* amorphous indium gallium zinc oxide with an atomic ratio of In:Ga:Zn = 2:3:1, O atom (bonded to 2 In and 2 Ga; 3.01 Å from the defect) at interstitial H (charge -1; as a hydroxyl; nearest metals Ga at 2.4 Å, Ga at 2.5 Å, In at 2.6 Å, Ga at 2.7 Å and In at 2.9 Å): r²SCAN (remark: not checked against measurements; a learned potential made the glass; it may ionize in a larger cell; metals trap two of the electrons, and in HSE06 such forms are almost never as stable as charge +1; without the cell's charged background, about 0.2 eV higher per unit of positive charge; with the core hole its sign may differ) O 1s binding energy shift without final-state effects, relative to the O average in the defect-free film -0.02 eV, initial-state O 1s core-level shift (CLS) from the same atom's binding energy in the pristine structure 0.03 eV
* bare Ir(111) surface, band of the bend of CH bonded to two C and Ir (the 5th highest in wavenumber of 5 such; 3 modes per cell) at the reacting site before the step C5H5* + H* → CpH (earlier: CpH dissociates at a bond to H), cell area 1.0 nm²: GGA-PBEsol (remark: such values missed their lab check in r2SCAN+rVV10) intensity-weighted mean harmonic frequency 806 1/cm